DFT results

a hexagonal Al<sub>5</sub>C<sub>3</sub>N(0001)/tetragonal InGaP<sub>2</sub>(112) [zincblende (110)] stack was studied in r2SCAN+rVV10, where its work of separation per unit area equals 0.51 J/m², its shortest interatomic distance across the interface equals 2.45 angstrom and its interfacial dipole shift equals -0.55 eV. Within r2SCAN+rVV10, an orthorhombic CaAg(001)/tetragonal BaHfN<sub>2</sub>(001) stack (remark: this method failed a lab check: work of separation) is found to have a work of separation per unit area of 0.71 J/m².